When Ge4S2SeTe (Pm) is calculated with GLLB-SC, the hole mass (harmonic mean over directions) is 0.247 m_e.

We ran PBE on delafossite LuAgO2 (R-3m) and found that its hole mass (harmonic mean over directions) is 0.808 m_e.

When KSrCO3F (P-6m2) (uniaxial strain ∥ [0001]: +1.5%) is calculated with r²SCAN (remark: doubtful), the hole mass (harmonic mean over directions) is 1.970 m_e.

When monoclinic ZrO2 (+2.25% (001) biaxial strain) is calculated with PBE (remark: doubtful), the hole mass (harmonic mean over directions) is 2.396 m_e.

When CoSbS (P2_13) (uniaxial strain ∥ [001]: -0.5%) is calculated with LDA (remark: doubtful), the hole mass (harmonic mean over directions) is 0.541 m_e.

We ran PBE on MgZn5O6 (P3m1) (+1% biaxial strain in the (0001) plane) and found that its hole mass (harmonic mean over directions) is 0.592 m_e, its energy relative to the unstrained cell is 1.624 meV/atom and its mean in-plane stress, positive in tension is 2.017 GPa.

When Ag5Cl3I2 (Immm) is calculated with PBE, the hole mass (harmonic mean over directions) is 0.762 m_e.

We ran PBE on Mg2TiSiO6 (R3) and found that its hole mass (harmonic mean over directions) is 1.668 m_e.

We ran WC on KScSiO4 (P63) and found that its hole mass (harmonic mean over directions) is 2.671 m_e.

We ran PBEsol on beta-quartz SiO2 (remark: doubtful) and found that its hole mass (harmonic mean over directions) is 2.671 m_e.

We ran PBE on HfGeO4 (I-4m2) and found that its hole mass (harmonic mean over directions) is 3.863 m_e.

We ran r2SCAN+D3(BJ) on Na4SSe (P4/mmm) (-1% (001) biaxial strain) (remark: doubtful) and found that its hole mass (harmonic mean over directions) is 1.620 m_e.